Calculated properties

Compound, Symmetry, Functional, Maximum local spin moment [Bohr magnetons]
calcium vanadium manganese oxide (CaVMn2O7), #59, DFT (r2SCAN), 2.670